optPBE-vdW run on BaCa3Ge2 (Pmc21) (remark: doubtful: it includes the strain energy of another functional's geometry) finished: ΔEf = -0.65 eV atom⁻¹